Computed values

formula & symmetry & theory & remark & result \\
\hline
Ag2 Cd1 S2 Se2 Sn1 & P1 & WC & doubtful: it includes the strain energy of another functional's geometry & energy of formation -0.2 eV/atom \\
Mo1 N2 Zn1 & P-3m1 & DFT-r2SCAN & - & density of states within about 0.4 eV of the Fermi level 0.328 states/eV per atom; energy relative to the P63/mmc order 319.2 meV/atom \\